Calculated properties

crystal & system & method & remark & Si-Cl separation at the saddle point for the dissociating bond [Å] & ν$_{imag}$ of the transition state (magnitude, slab frozen) [cm-1] & Bader charge on the adsorbate in the transition state (net) [e] & ZPE correction to E$_{a}$,fwd [eV] \\
\hline
the reaction SiCl3* → SiCl2* + Cl* on Si/Ti-terminated Ti5Si3(0001) & - & rev-vdW-DF2 & the program warned about an electronic state; the barrier may be too low, as DFT didn't follow the whole path & 3.09 & 53 & -1.38 & -0.02 \\
reaction SiCl$_{4}$* → SiCl$_{3}$* + Cl* on Si-terminated NiSi$_{2}$(111) precovered with 5.2 CH$_{2}$CHCH$_{2}$ per nm² & 1.15 nm² surface supercell & rev-vdW-DF2 & the layer has a lower arrangement that the search missed; the surface itself rearranges; the search may have missed a lower arrangement of the layer; the barrier may be too low, as DFT didn't follow the whole path & 2.71 & 79 & -0.70 & -0.04 \\
Cl transfer from adsorbed Si$_{2}$Cl$_{6}$ to the Ni/Si-terminated NiSi(010) surface (unit cell with b < a < c) to give SiCl$_{2}$SiCl$_{3}$* and Cl* & - & rev-vdW-DF2 & DFT didn't follow the whole path & 2.12 & 75 & -0.27 & -0.02 \\
chlorine loss from adsorbed SiH$_{3}$Cl (SiH$_{3}$Cl* → SiH$_{3}$* + Cl*) on the Si-terminated C54-TiSi$_{2}$(111) slab carrying 3.7 preadsorbed N(CH$_{3}$)$_{2}$/nm² & 1.36 nm² surface supercell & rev-vdW-DF2 & the layer rearranges into a higher form than its reference, and a lower one may exist & 2.69 & 96 & -0.76 & -0.04 \\